When L12 VPt3 (at a temperature of 300 K) is calculated with DFT (r2SCAN), the median mean free path of heat-carrying phonons is 11 nm, the thermal-conductivity-weighted median phonon group velocity is 1.9 km s⁻¹ and the median lifetime of the phonons responsible for heat conduction is 6.8 ps.
We ran r²SCAN+rVV10 on KGe3As3 (No. 62) (at a temperature of 600 K) and found that its median mean free path of heat-carrying phonons is 10 nm, its thermal-conductivity-weighted median phonon group velocity is 1.7 km s⁻¹ and its median lifetime of the phonons responsible for heat conduction is 5.1 ps.
When Ta2Pd3S8 (No. 55) (at a temperature of 300 K) is calculated with DFT (r2SCAN), the median mean free path of heat-carrying phonons is 100 nm, the thermal-conductivity-weighted median phonon group velocity is 2.2 km s⁻¹ and the median lifetime of the phonons responsible for heat conduction is 41 ps.
We ran r²SCAN+rVV10 on Ba2SeS (No. 59) (at a temperature of 600 K) and found that its median mean free path of heat-carrying phonons is 20 nm, its thermal-conductivity-weighted median phonon group velocity is 1.9 km s⁻¹ and its median lifetime of the phonons responsible for heat conduction is 9.2 ps.